Calculated properties

Crystal & Symmetry & Method & Lowest zone-center optical phonon frequency (negative if imaginary) [cm^-1] \\
\hline
V₃Re₂Al & P4/mmm & PBEsol & 104.0 \\
YCuS2 & C2/m & PET-OMAD-S (machine-learned potential) & 84.15 \\
Cu2HgSnSeS2Te & Cm & PET-OMAD-S (machine-learned potential) & 34.59 \\
Hf₄InC₂As & P6̄m2 & PET-OMat-S (machine-learned potential) & 59.77 \\